[r²SCAN+D3(BJ)] PdNb2Se5S in Cm, No. 8: E_form = -0.8 eV per atom
[r²SCAN] Pb4SnSe2Te3 in I4mm, No. 107: CBM effective mass = 1.21 m₀
[LDA] Mg3Zn8Al in Cm, No. 8, Al_Mg (q = 0) defect (next to 1 Al, 3 Mg and 12 Zn), 36-atom cell, from the pure elements (remark: doubtful: it includes the strain energy of another functional's geometry): E_form = 0.7 eV
[PBEsol] ScPt3Ga3 in R-3, No. 148: lowest optical-branch frequency at the BZ center (negative for an imaginary mode) = 66.54 cm^-1
[HISS] Zr5Ir3 in P6_3/mcm, No. 193, Au_Ir defect, 8.33% Au: D(E) averaged from about 0.4 eV below to about 0.4 eV above EF = 0.649 states/eV per atom
[HSE06] Cs2MnF5 in P4/mmm, No. 123, Co_Mn defect, 1 in 4 (remark: not the ground state): theoretical ε(lowest unoccupied) − ε(highest occupied) = 0.128 eV, total spin magnetic moment of the cell = 16 Bohr magnetons, maximum site-projected spin moment = 3.760 Bohr magnetons
[r²SCAN] Cu2ZrTe3 in C2/m, (001) surface, 14.3 Å film: γ_surf = 0.3 J/m^2
[r²SCAN] Ba4Ni in Fdd2, No. 43: D(E) averaged from about 0.4 eV below to about 0.4 eV above EF = 0.940 states/eV per atom
[PBEsol] BaSrGe3 in C2/c, Bi substituting for Ge (site 2 of 3), 1 in 18: substitution energy E_sub = 0.1 eV
[r²SCAN] SrRuIrO6 in P312, No. 149 (remark: doubtful): a = 5.259 angstrom, unit-cell parameter c = 5.211 angstrom
[SCAN] Hf4TiVN4 in Cm, No. 8 (remark: doubtful: it includes the strain energy of another functional's geometry): E_mix (ref. Hf2TiN2 and Hf2VN2, both C2/m) = 10.46 meV atom⁻¹
[PBEsol] AgAlO2 in I-42d, No. 122, (110) facet, 8.7 Å film: electron affinity = 5.0 eV
[HSE06] BaAu2GaSi in P4/nmm, No. 129, (100) facet, 6.8 Å film: theoretical VBM–CBM gap = 0.0 eV
[rev-vdW-DF2] ScPS4 in P-1, No. 2: E_form = -1.1 eV per atom
[PBEsol] Sc4TiO4Se4 in C2/m, No. 12, (100) facet, 19.7 Å film: E_vac − EF = 3.9 eV
[HSE12s] TiVCSi in Pmm2, neutral V-on-Ti antisite (12-fold site), 32-atom cell: D(E) averaged from about 0.4 eV below to about 0.4 eV above EF = 0.430 states/eV per atom